Computed values

Crystal; Space group; Theory; Remark; ΔH_f [eV atom⁻¹]
monoclinic CsTlLi₂Sn₂S₄; No. 8; PBEsol; -; -0.82
cubic NaLi₃Br₄; No. 221; r2SCAN; -; -1.83
tetragonal LaYMo₂B₂N₂; No. 99; PBEsol; -; -0.92
orthorhombic MgCd₃Te₂S₂; No. 42; LDA; doubtful: it includes the strain energy of another functional's geometry; -0.62
cubic LiAlSi; No. 216; PET-OMAD-S (machine-learned potential); -; -0.21
Ta5Pt; Cmmm; MACE-MPA-0 (machine-learned potential); -; -0.23
ZrZn3; Pm-3m; RPA@r2SCAN; -; -0.27
orthorhombic SnGe₉; No. 44; PET-OMAD-S (machine-learned potential); -; 0.02
rhombohedral LiYSSe; No. 160; RPA@r2SCAN; -; -2.08
rhombohedral Ga₃B₂As₄Sb; No. 160; PBEsol+D3(BJ)-ATM; -; 0.11
rhombohedral ScInAl₂N₄; No. 166; PBEsol; -; -1.08
La2Ag2O5; C2/m; SevenNet-l3i5 (machine-learned potential); -; -1.93
Mn5Al; P4/mmm; PET-OMat-S (machine-learned potential); -; -0.10
tetragonal Zr₄NiGa; No. 97; WC; doubtful: it includes the strain energy of another functional's geometry; -0.39
trigonal MgZn₂SeTe₂; No. 156; r2SCAN+D3(BJ); doubtful: it includes the strain energy of another functional's geometry; -0.74
monoclinic Mg₂Sb₂S₄BrCl; No. 8; HSE06; -; -1.02